Simulation summary

| crystal | case | method | remark | ¹⁷O quadrupole coupling constant (C_Q) [MHz] | quadrupole asymmetry parameter η |
|---|---|---|---|---|---|
| InGaZnO4 quenched into the amorphous state at 3 K ps⁻¹ | O atom (bonded to 2 In and 1 Ga; 2.96 Å from the defect) at an O vacancy holding two H (charge 0; as two H on metals; the missing O was bonded to 2 In and 1 Zn; nearest metals In at 2.0 Å, In at 2.1 Å, Zn at 2.2 Å, Ga at 2.9 Å and Zn at 3.3 Å) | r²SCAN | such values missed their lab check; a learned potential made the glass | 5.12 | 0.34 |